Calculated properties

| Compound | Case | Method | Remark | Result |
|---|---|---|---|---|
| Si(111) terminated with one H per outermost Si atom | etch step Cl2(g) → Cl (on a further Si) + Cl (on its neighbour Si), with the surface's Si-Si and Si-Si parted, and Si-H formed (the first reaction of Cl2 near the Si-Si back bond of (*Si)3SiH), 1.15 nm² cell | RPBE//r²SCAN+rVV10 | not checked against measurements | adsorption energy before reaction (negative if bound) 0.15 eV; reaction energy (from the separated reactants to the product) -0.40 eV |
| Co(C₂HO₄)(H₂O)₅²⁺ (aq) | octahedral, singlet, ligand bound by 1 carboxyl O, protonated at carboxyl O; ligand, in any protonation state: oxalate | ωB97M-V/SMD//B3LYP-D4 with no outer waters | - | Wiberg bond order from Co to the ligand's carboxyl O 0.43; lowest Wiberg bond order from Co to water 0.32; highest Wiberg bond order from Co to water 0.39 |
| uncoated hexagonal La₂O₃ (0001) | ordered monolayer of the thiol C6H6S (R-SH → RS* + H*, R = phenyl, H* on a surface anion) | optB88-vdW on rev-vdW-DF2 geometries | not checked against measurements; a small difference, which magnifies errors; at one density or more, includes a rearrangement of the surface | reaction energy per added molecule (on going from 2.99 to 3.74 per nm², negative if favourable) -2.8 eV; reaction energy per added molecule (on going from 3.74 to 4.99 per nm², negative if favourable) -0.1 eV |
| interstitial C near the interface of SiO2 on the polar faces of 4H-SiC (model 3) | 4.9 Å into the amorphous SiO2 from interface 1, the Si face, (0001), of 4H-SiC against SiO2, bonded to 1 O + 1 Si at charge +2, bonded to 1 O + 2 Si at charge -1 | HSE06 | one site in one model | net spin moment (charge state 0) 0.00 μB; length of the C atom's shortest bond, to O (charge state 0) 1.219 Å; intrinsic atomic orbital (IAO) charge of the C atom (charge state 0) -0.25 e |
| GaN | (Al_Ga + Mn_Ga) complex, charge 0, spin 2, about Cs symmetry, nucleus: Ga with 4 N at 1.95 Å, 3.18 Å from the atom with the most spin, mean of 2 alike | r²SCAN on HSE06 geometries | the isotropic part lacks core polarization; in a test radical the isotropic part was over 25% off the all-electron value | isotropic ⁶⁹Ga hyperfine coupling a 18.0 MHz; axial ⁶⁹Ga hyperfine coupling b (A∥ = a + 2b) 0.85 MHz |
| amorphous oxide with a metal composition of In:Ga:Zn = 2:3:1 | O atom (bonded to 1 In, 1 Ga and 1 Zn at 1.82 to 2.08 Å), defect-free, quenched sample 8 | LAK on r²SCAN geometries | such values missed their lab check; a learned potential made the glass | quadrupole coupling C_Q of ¹⁷O 5.06 MHz |
| In-Zn-O in the amorphous phase (In:Zn at. ratio 5:1) | O atom (bonded to 4 In at 2.13 to 2.26 Å), defect-free, quenched sample 3 | LAK on r²SCAN geometries | such values missed their lab check; a learned potential made the glass | quadrupole coupling C_Q of ¹⁷O 2.30 MHz |
| ZnO | point defect Ni_Zn, charge 0, spin 1, about Cs symmetry, nucleus: O with 1 Ni at 1.97 Å and 3 Zn at 1.97 to 1.98 Å, 1.97 Å from the atom with the most spin, mean of 2 alike | HSE06 | - | net p spin on the atom (in its PAW sphere) 0.041 electrons |